DFT-PBEsol run on Y2HfN3 (001) (space group #139), 14.1 Å film finished: γ_surf = 1.05 J m-2